{"formula": "α-BaCu₂S₂(001) on a tetragonal InGaAs₂(100) [zincblende (110)] substrate", "xc": "r²SCAN+rVV10", "work per unit area to separate the interface into two free surfaces [J/m^2]": 0.97, "closest atomic contact across the interface [Å]": 2.32, "potential step due to the interface dipole [eV]": 0.09}
{"formula": "interface between Mg(0001) and rock salt-type NbC(001)", "xc": "r²SCAN+rVV10", "reversible work per unit area to separate the interface into two free surfaces [J/m^2]": 1.63, "work of adhesion (capped at twice the metal surface energy) [J/m^2]": 1.33, "θ_c [degrees]": 0, "separation between the metal and substrate slabs [Å]": 2.28}
{"formula": "orthorhombic V₂B₃(010) on a cubic RuSi(100) substrate", "xc": "r²SCAN+rVV10", "remark": "this method failed a lab check: work of separation", "work per unit area to separate the interface into two free surfaces [J/m^2]": 4.56}
{"formula": "monoclinic NdS₂(100) on a tetragonal CaHI(001) substrate", "xc": "r²SCAN+rVV10", "work per unit area to separate the interface into two free surfaces [J/m^2]": 0.46, "closest atomic contact across the interface [Å]": 3.51, "potential step due to the interface dipole [eV]": 0.66}
{"formula": "hexagonal MgB₂(0001) on an orthorhombic ZnGeN₂(100) substrate", "xc": "r²SCAN+rVV10", "remark": "this method failed a lab check: work of separation", "work per unit area to separate the interface into two free surfaces [J/m^2]": 2.77}
{"formula": "interface between Pb(001) and ZrO2-terminated cubic perovskite-type BaZrO₃(001)", "xc": "r²SCAN+rVV10", "remark": "this method failed a lab check: a work of adhesion's change between two substrates", "reversible work per unit area to separate the interface into two free surfaces [J/m^2]": 0.49, "work of adhesion (capped at twice the metal surface energy) [J/m^2]": 0.49, "θ_c [degrees]": 87}
{"formula": "I4/mmm VNi3(101) on R-3m KSmS2(10-14)", "xc": "r²SCAN+rVV10", "remark": "this method failed a lab check: work of separation", "work per unit area to separate the interface into two free surfaces [J/m^2]": 1.82}
{"formula": "Pm-3m NdZn(110) on Fd-3m La2Zr2O7(110)", "xc": "r²SCAN+rVV10", "remark": "this method failed a lab check: work of separation", "work per unit area to separate the interface into two free surfaces [J/m^2]": 1.12}
{"formula": "orthorhombic InGaN₂(100) [wurtzite (11-20)] on a hexagonal CuAlO₂(101̄0) substrate", "xc": "r²SCAN+rVV10", "work per unit area to separate the interface into two free surfaces [J/m^2]": 0.82, "closest atomic contact across the interface [Å]": 1.81, "potential step due to the interface dipole [eV]": 0.62}
{"formula": "orthorhombic CaAg(001) on a body-centered tetragonal In(101) substrate", "xc": "r²SCAN+rVV10", "work per unit area to separate the interface into two free surfaces [J/m^2]": 1.58, "closest atomic contact across the interface [Å]": 2.79, "contact potential [eV]": -0.79}
{"formula": "interface between Ir(001) and lithium niobate-type LiTaO₃(101̄0)", "xc": "r²SCAN+rVV10", "remark": "this method failed a lab check: a work of adhesion's change between two substrates", "reversible work per unit area to separate the interface into two free surfaces [J/m^2]": 1.48, "work of adhesion (capped at twice the metal surface energy) [J/m^2]": 1.48, "θ_c [degrees]": 126}
{"formula": "zircon-type ZrSiO₄(100) on a zircon-type HfSiO₄(100) substrate", "xc": "r²SCAN+rVV10", "work per unit area to separate the interface into two free surfaces [J/m^2]": 2.65, "closest atomic contact across the interface [Å]": 2.11, "potential step due to the interface dipole [eV]": -0.24}